DFT results

Q: What does PBE give for MgV2B6 in R-3m?
A: The volume is 8.2 Å³ per atom.

Task: estimate the r²SCAN result for rhombohedral erbium oxide fluoride (remark: 4f moments left out).
Answer: net magnetic moment 0.00 μB per atom

Task: estimate the r²SCAN result for Ni$_2$SiP in Pmn2$_1$.
Answer: shear modulus 60 GPa and Young's modulus 161 GPa

Q: What does PBE give for ScV2Si2 in I4/mmm?
A: The density is 4.35 g/cm³, the energy above competing phases is 99 meV/atom, the cohesive energy is 5.39 eV/atom and the states at Fermi level is 0.44 per eV per atom.

Task: estimate the r2SCAN+rVV10 result for Rb$_2$LiCoBr$_6$ in P$\bar{3}$m1.
Answer: net magnetic moment 0.00 μB per atom

Q: What does r2SCAN+rVV10 give for silicon ditelluride in C222?
A: The net magnetic moment is 0.00 μB per atom.

Task: estimate the r2SCAN+U result for FeOsO$_4$ in P$\bar{4}$2$_1$m.
Answer: density 8.06 g/cm³

Task: estimate the PBE result for OsBe3B in Cm.
Answer: formation energy -0.01 eV per atom

Task: estimate the PBE result for sodium hexafluorotantalate in Fm$\bar{3}$m.
Answer: density 3.42 g/cm³ and cohesive energy 5.27 eV/atom

Task: estimate the PBE result for NiFeCl4 in Imma.
Answer: formation energy -0.70 eV per atom

Q: What does r²SCAN give for CaNiAl$_2$ in Cmcm?
A: The formation energy is -0.50 eV per atom.

Task: estimate the r2SCAN+D4, harmonic result for RhO(OH) in R3m.
Answer: lowest optical phonon at Γ (negative if imaginary) by r2SCAN 504 cm⁻¹, highest phonon at Γ without the LO shift by r2SCAN 1682 cm⁻¹, lowest phonon among the waves that double the cell (negative if imaginary) by r2SCAN 43 cm⁻¹, most imaginary phonon (negative, or 0 if there is none) by r2SCAN 0 cm⁻¹, top of the phonon spectrum by r2SCAN 2364 cm⁻¹ and mean phonon frequency by r2SCAN 681 cm⁻¹